DFT results

crystal	case	method	remark	¹⁷O C_Q [MHz]
non-crystalline InGaZnO₄ formed by cooling at 270 kelvin per picosecond	O atom (bonded to 1 In, 1 Ga and 1 Zn; to 2 In, 1 Ga and 1 Zn without the defect; 3.02 Å from the defect) at an O vacancy holding one H (charge +1; as H on metal; the missing O was bonded to 1 In and 3 Zn; nearest metals Zn at 1.9 Å, Zn at 2.3 Å, In at 2.6 Å, Zn at 2.9 Å and Ga at 3.2 Å)	HSE06 on r2SCAN geometries	such values missed their lab check; a learned potential made the glass; includes a lasting rearrangement of the glass	3.06